DFT results

Experiment gives AlAs (F-43m) an electron affinity of 3.5 eV (300 K).
Q: What does DFT (PBEsol) give for the (110) facet of B3 aluminum arsenide (slab thickness = 8.0 Å)?
A: The electron affinity is 4.4 eV.

Task: estimate the DFT (r2SCAN) result for Co6Ge2Si [P-62m].
Answer: density of states within about 0.4 eV of the Fermi level 0.841 states/eV per atom, spin polarisation near the Fermi level -70.03 % and largest spin moment on one atom 1.395 μB